At the DFT-HSE06 level, C20H22F6S2Sb (P-1, no. 2) shows a computed minimum direct band gap of 2.44 eV and a computed band gap with SOC of 1.18 eV.
According to DFT-r2SCAN, BaPdGaGe2 (I-4m2, no. 119) has a calculated density of 7.03 g/cc.
According to r2SCAN+U, TlPuO3 (Fd-3m, no. 227) has a saturation magnetization of 0.39 T.
According to DFT-HSE06, Cs2ZnFe3F12 (C2/m, no. 12) has a computed minimum direct band gap of 1.24 eV.
At the r2SCAN+rVV10 level, Rb4At3Br (Cmmm, no. 65) shows an average Bader volume of Rb of 31.1 Å^3, an average Bader volume of At of 69.5 Å^3 and an average Bader volume of Br of 53.1 Å^3.
At the r2SCAN+U+rVV10 level, Cs2VIBr5 (I4mm, no. 107) shows an energy separation between the spin-up and spin-down valence band maxima of 0.01 eV and a fully spin-polarised energy range at the bottom of the conduction band of 0.99 eV.
At the DFT-r2SCAN level, V4Cr (R-3m, no. 166) shows an atomic volume of 12.9 Å³/atom.
According to DFT-r2SCAN, barium metaniobate (Pmma, no. 51) has a hole effective mass along b of 1.2 m_0 and a c-axis hole effective mass of 11 m_0.
At the DFT-r2SCAN level, BaSnV2O8 (C2/m, no. 12) shows a single-crystal elastic constant C11 of 63.1 GPa, a single-crystal elastic constant C12 of 35.8 GPa, a single-crystal elastic constant C13 of 22.5 GPa, a single-crystal elastic constant C22 of 157 GPa, a single-crystal elastic constant C23 of 58.6 GPa and a single-crystal elastic constant C33 of 111 GPa.
According to DFT-r2SCAN, UFe2Al10 (Cmcm, no. 63) has an electric field gradient Vzz at Fe of -1.83 ×10²¹ V/m² and a Fe quadrupolar asymmetry parameter ηQ of 0.62.
According to r2SCAN+rVV10, Sr3In2Cl8 (C2/m, no. 12) has an average Bader charge of Sr of 1.62 e, an average Bader charge of In of 0.82 e and an average Bader charge of Cl of -0.81 e.
According to DFT-r2SCAN, Rb4Nb2Si8O23 (P-1, no. 2) has an electron effective mass at 13° from [1−1−1] of 8.4 m_0 and an electron effective mass at 3° from [1−11] of 44 m_0.